When Ca6PtAs2 in P-62m is calculated with r2SCAN+rVV10, the Pt 5d electron count per atom (filled states) is 9.5, the barycentre of the filled part of the Pt 5d band referenced to the Fermi energy is -2.96 eV, the As 4s electron count per atom (filled states) is 1.8, the barycentre of the filled part of the As 4s band referenced to the Fermi energy is -10.70 eV, the As 4p electron count per atom (filled states) is 5.0 and the barycentre of the filled part of the As 4p band referenced to the Fermi energy is -2.66 eV.
We ran DFT-r2SCAN on MgZn2O3 in No. 9 and found that its average net Bader charge per Mg atom is 1.73 e, its average net Bader charge per Zn atom is 1.26 e and its average net Bader charge per O atom is -1.42 e.
When RhPt3 in No. 123 is calculated with DFT-r2SCAN, the cell volume per atom is 15.0 Å3/atom.
When YNi4Ge in No. 65 is calculated with DFT-r2SCAN, the K0 is 162 GPa.
We ran DFT-r2SCAN on RuCuAl2 in P4/mmm and found that its Ru–Al nearest-neighbor distance is 2.55 angstrom and its Cu–Al nearest-neighbor distance is 2.60 angstrom.
We ran DFT-r2SCAN on Ti4GeN2S in No. 187 and found that its Ti 3d electron count per atom (filled states) is 2.7, its barycentre of the filled part of the Ti 3d band referenced to the Fermi energy is -3.01 eV, its Ge 4s electron count per atom (filled states) is 1.5, its barycentre of the filled part of the Ge 4s band referenced to the Fermi energy is -8.99 eV, its Ge 4p electron count per atom (filled states) is 2.9 and its barycentre of the filled part of the Ge 4p band referenced to the Fermi energy is -3.35 eV.
We ran DFT-r2SCAN on the 99Ru Mössbauer spectrum of Nb6Mo5Ru in No. 71 and found that its isomeric shift of ruthenium referred to Ru metal is 0.06 mm/s and its electric quadrupole interaction parameter eQV_zz for ruthenium is 0.02 mm/s.
When Ti5Sn3Si in P63/mcm is calculated with DFT-r2SCAN, the ⟨V_Bader⟩(Ti) is 12.0 Å^3, the ⟨V_Bader⟩(Sn) is 27.0 Å^3 and the ⟨V_Bader⟩(Si) is 19.7 Å^3.